{"compound": "Sn2Zr (10-10) surface", "space_group": "P6_222", "method": "r2SCAN", "surface energy [J m⁻²]": 1.17}
{"compound": "Au3Sb4Y3 (110) surface", "space_group": "I-43d", "method": "HSE06, as a correction to r2SCAN+rVV10", "remark": "about 0.4 eV less on a face of like energy", "ionization energy of the lowest-energy surface (HSE06) [eV]": 5.05, "E_vac − EC (HSE06) [eV]": 4.09}
{"compound": "AuCsSeTe2 (010) surface", "space_group": "C2/c", "method": "r2SCAN+rVV10", "surface energy [J m⁻²]": 0.22}
{"compound": "TaRu7", "space_group": "P-6m2", "system": "interstitial B", "method": "BEEF-vdW", "B–host binding energy for a single guest atom [eV]": 0.16, "excess volume of the cell with one added B atom over the pristine cell [Å³]": 8.2, "change in total magnetic moment of the cell on adding one B atom [μB]": 0.00}
{"compound": "CdCu2S4Si", "space_group": "Pmn2_1", "system": "oxygen interstitial (O_i)", "method": "the study of a defect (r2SCAN, against HSE06's band edges)", "ΔHf of the defect at EF = E_VBM + Eg/2 in its most favorable growth limit [eV]": 3.10, "interstitial formation energy at mid-gap (elemental reference) [eV]": -0.70}
{"compound": "Be7NiAl8Si8N24", "space_group": "P1", "method": "r2SCAN", "remark": "the magnetic order is undecided", "maximum local magnetic moment [μB]": 1.45, "μ_0M_s [T]": 0.05, "energy change from FM to the most stable non-FM ordering [meV per magnetic atom]": 0.0}
{"compound": "zinc-blende GeSi", "space_group": "F-43m", "method": "r2SCAN", "enthalpy of formation [eV atom⁻¹]": 0.01}
{"compound": "AgCsSe4", "space_group": "P2_12_12_1", "system": "neutral missing selenium atom (v_Se)", "method": "r2SCAN+rVV10", "change in net spin moment caused by a single vacancy [μB]": 0.00}
{"compound": "CsHgTe3Y", "space_group": "Cmcm", "method": "HSE06", "theoretical E_gap [eV]": 1.74}
{"compound": "D8m Si3V5 (112) surface", "method": "r2SCAN", "E_vac − EF [eV]": 3.97}
{"compound": "tungstenite (S2W)", "space_group": "P6_3/mmc", "method": "rev-vdW-DF2", "theoretical E_gap [eV]": 0.97, "measured": "band gap = 1.35 eV (layer-type)"}
{"compound": "Bi7O72SbV24", "space_group": "C2", "method": "HSE06", "theoretical E_gap [eV]": 3.60}